| Formula | Case | Functional | Remark | Result |
|---|---|---|---|---|
| initially clean β-Si3N4(10-10) with 1.5 Cl/nm² adsorbed | reaction 1/2 Cl2(g) → Cl(surface), 1.32 nm² cell | r²SCAN+rVV10 | not checked against measurements; a rebuilt layer, which a real surface needn't reach | ΔE_r averaged over coverage from 0 to this value -3.37 eV |
| reaction Ni(cyclo[CCHCHCHCH])* → Ni* + cyclo[CCHCHCHCH]* on Ni-terminated δ-Ni2Si(100) (axes b < a < c) | - | r²SCAN+rVV10//rev-vdW-DF2 | the same calculation in rev-vdW-DF2 missed its lab check; the saddle has no imaginary mode on a rigid slab | transition-state energy relative to the adsorbed reactant 0.78 eV |
| amorphous 1:1:2 indium-gallium-zinc oxide | O atom (neighbours Zn at 1.98 Å (which has 5 O), Zn at 2.03 Å (3 O), Ga at 2.05 Å (5 O), In at 2.09 Å (4 O); 2.38 Å from the defect) at an O vacancy holding one H (charge 0; as H on metal; the missing O was bonded to 1 In and 2 Zn; nearest metals In at 1.6 Å, Zn at 2.2 Å, Zn at 2.4 Å, Zn at 3.1 Å and Ga at 3.4 Å) | LAK on r²SCAN geometries | not checked against measurements; a learned potential made the glass; it may ionize in a larger cell; this form is never the stable one in HSE06 | contact hyperfine parameter for O-17 -49.6 MHz; smallest-magnitude principal value of the ¹⁷O hyperfine tensor -34.8 MHz; principal value of A(¹⁷O) with the second-largest magnitude -35.2 MHz; principal value of A(¹⁷O) with the largest magnitude -78.8 MHz |
| OH-terminated amorphous HfO2 (6.7 OH nm⁻²) | reaction O-H* + HfCp2Cl2 → O-Hf(C5H5)Cl2* + CpH (HfCp2Cl2 = dichlorobis(cyclopentadienyl)hafnium) at a full inhibitor layer of acetic acid (bound by AcOH + OH* → C2H3O2* + H2O; 6.7 per nm²), less one molecule per cell,, 1.19 nm² cell | ωB97M-V//r²SCAN+rVV10 | not checked against measurements; a surface atom is drawn up, over an unknown barrier; from a constrained structure, not a true saddle; one patch of a glass that a learned potential made; the true top may be higher | energy of the transition state with respect to the separated reactants 0.54 eV; activation energy from the adsorbed state 1.42 eV; ΔE‡ shift of the TS level by the inhibitor (inhibited − uninhibited, best site on each) 1.20 eV |
| gaseous RhBr(CO) | name: bromo(carbonyl)rhodium | ωB97M-V//ωB97X-D3(BJ) | - | energy of the optimised cation relative to the vertically ionised molecule -0.41 eV; ΔE for anion relaxation from the neutral equilibrium structure -0.15 eV |
| gas-phase electron-impact dissociative ionization TeCl + e⁻ → Te⁺ + Cl + 2e⁻ | - | PBE0-D3(BJ)//ωB97X-D3(BJ) | not checked against measurements | reaction threshold energy from thermochemistry at 0 K 11.71 eV |
| InGaZnO4 in the amorphous state | O atom (bonded to 3 In; 3.24 Å from the defect) at interstitial H (charge +1; as a hydroxyl; nearest metals In at 2.6 Å, In at 2.6 Å, In at 2.8 Å, Ga at 3.3 Å and In at 3.3 Å) | r2SCAN meta-GGA | such values missed their lab check; a learned potential made the glass | ¹⁷O NMR quadrupolar coupling parameter C_Q 4.80 MHz; quadrupolar asymmetry parameter η_Q 0.28 |
| short-circuited metal-insulator-metal stack (metal: Al(111), insulator: wurtzite Al0.67Sc0.33N(0001)) | 8 cation planes thick, ordered alloy with zigzag chains of the rarer cation, fcc Al strained to fit the film, abrupt single-domain model, with 1/3 N added for each outermost cation at its top interface, at the bottom electrode | PBEsol with a finer k-mesh on r²SCAN+rVV10 geometries | the same calculation in r2SCAN+rVV10 missed its lab check; an electrode reconstructed; includes any change in the interface's bonding | change in electron Schottky barrier height on polarization reversal (P away from minus toward the electrode) -0.22 eV |
| Si0.5Ge0.5(100)-2×1 capped with one H per dimer atom | etch step (*Si)GeF3 + HF(g) + H2O(g) → *SiH + GeF4(g) + H2O(g) (HF breaking the last Ge-Si back bond, with H2O as the proton's relay; once the site has reacted with 2 HF), at a site where one Ge atom starts bonded to F at 1.72, F at 1.74, F at 1.74, Si at 2.39 Å, 1.22 nm² cell | rev-vdW-DF2//r²SCAN+rVV10 | not checked against measurements; one random arrangement of the alloy | coadsorption energy of the two molecules before reaction (negative = bound) -0.81 eV; overall reaction energy, separated reactants to separated products 0.36 eV; reaction energy before product desorption, relative to the separated reactants 0.38 eV; E_des of both gaseous products -0.02 eV |
| second transition state in the aqueous oxidation of the Si-H bond of Si(OH)-H on an edge of a ten-atom cage cut from silicon and capped with H, as on a (100) face (a cluster model of silicon) by peracetic acid | 3 further explicit waters, etchant at 1 mol/L, multistep oxidation; at this point: H-O forms, Si-H breaks, O-O breaks and 3 H transfers | ωB97M-V/SMD//B3LYP-D4 | - | Wiberg bond index (WBI) for the Si-H bond to the departing group 0.60; central Si atomic charge (IAO) 0.83 e; leaving-hydrogen IAO charge -0.16 e |
| nitrogen–bismuth neutral-atom pair in isolation | lowest electronic state found, classical scattering by the repulsive part of the potential, N striking Bi at rest, by laboratory energy | scalar-relativistic r²SCAN | not checked against measurements | nuclear contribution to the stopping cross section at 107 eV 41.7 eV Å²; nuclear contribution to the stopping cross section at 320 eV 73.9 eV Å²; nuclear contribution to the stopping cross section at 1067 eV 123 eV Å²; nuclear contribution to the stopping cross section at 3201 eV 174 eV Å² |
| silanol-terminated SiO2 (α-cristobalite, (101) face) with 4.9 single ≡Si–OH sites per nm² | C atom (in C13H17Hf; bonded to H, 2 C and Hf; one of 8 alike) of the adsorbed product of the step O-H* + Hf(MeCp)2Me(OMe) → O-Hf(MeCp)2Me* + MeOH, coverage 0.61 per nm² | HSE06 ΔSCF on r²SCAN+rVV10 geometries | not checked against measurements; the product may have lower forms | core-level C 1s binding-energy shift (relative to C bonded to H, 2 C and Hf in gaseous Hf(MeCp)2Me(OMe), 1.42, 1.42 and 2.50 Å from its heavy neighbours) 0.27 eV |
| 4H-polytype SiC(0001) otherwise covered by H | reaction PH2* → PH* + H* (decomposition of an adsorbed fragment; the group's H moves to a surface Si atom that is two bonds from its site) at two neighbouring top atoms (Si-PH2 and bare Si), 0.98 nm² cell | ωB97M-V//r²SCAN+rVV10 with a CCSD(T) cluster correction | not checked against measurements | E_rxn -0.41 eV |
| adsorbate-free Ru(0001) | Si atom (in C2H6ClSi; bonded to 2 C and Cl, and to 2 Ru of the surface) of reacted SiMe2Cl2 (split into C2H6ClSi (on Ru) and Cl (on Ru)), coverage 0.99 per nm² | r²SCAN+rVV10 | other products may be lower | minimum Si–C bond length 1.87 Å; d_max(Si–C) 1.90 Å; bond distance R(Si–Cl) 2.24 Å; shortest adsorbate–surface Si–Ru distance 2.34 Å; length of the longest bond from silicon to surface ruthenium 2.82 Å; perpendicular height above the outermost heavy atom of the adsorbate-free substrate 2.2 Å |
| reaction 3 MoH2Cp2(g) + SiH3CH3(g) → Mo3Si(s) + 31/5 CpH(g) + 12/5 H2(g) | - | r²SCAN+rVV10//rev-vdW-DF2 | this method missed its lab check, putting depositions too far uphill | electronic energy change of the reaction, ΔE 0.60 eV; Gibbs free energy of reaction at 200 °C and 1 bar partial pressure of each gas -2.73 eV; Gibbs free energy of reaction at 300 °C and 1 bar partial pressure of each gas -3.42 eV; Gibbs free energy of reaction at 400 °C and 1 bar partial pressure of each gas -4.10 eV |
| Pt(CH3)2* → Pt(CH2)(CH3)* + H* on Pt(111) | - | harmonic transition-state theory on r²SCAN+rVV10//rev-vdW-DF2 | the same calculation in rev-vdW-DF2 missed its lab check on barriers; a stray imaginary mode, so a lower structure may lie near | log10 of the forward rate constant in s⁻¹ at 200 °C 8.9; log10 of the forward rate constant in s⁻¹ at 300 °C 9.5; log10 of the forward rate constant in s⁻¹ at 400 °C 9.9; log10 of the reverse rate constant in s⁻¹ at 300 °C, per site at unit coverages 5.1 |